r2SCAN+U gives AsO₂V in C2/m a vanadium 3d occupation number per atom of 3.1, a centre of gravity of the occupied V 3d states with respect to the Fermi energy of -3.12 eV, an arsenic 4s occupation number per atom of 1.8, a centre of gravity of the occupied As 4s states with respect to the Fermi energy of -10.24 eV, an arsenic 4p occupation number per atom of 2.4 and a centre of gravity of the occupied As 4p states with respect to the Fermi energy of -4.12 eV.

r2SCAN+rVV10 predicts that Na₄GeSe₄·14H₂O in C2 has a germanium 4s occupation number per atom of 1.2, an occupied Ge 4s band center relative to the valence band maximum of -8.92 eV, a germanium 4p occupation number per atom of 2.3, an occupied Ge 4p band center relative to the valence band maximum of -4.68 eV, an oxygen 2p occupation number per atom of 5.0 and an occupied O 2p band center relative to the valence band maximum of -5.01 eV.

r²SCAN predicts that AmO₁₂Y₆ in R3̄ has an oxygen 2p occupation number per atom of 4.8 and an occupied O 2p band center relative to the valence band maximum of -1.92 eV.

r2SCAN+rVV10 gives C₁₈H₁₇BrOTi in P1̄ an oxygen 2p occupation number per atom of 4.5, an occupied O 2p band center relative to the valence band maximum of -4.95 eV, a bromine 4p occupation number per atom of 5.6 and an occupied Br 4p band center relative to the valence band maximum of -1.15 eV.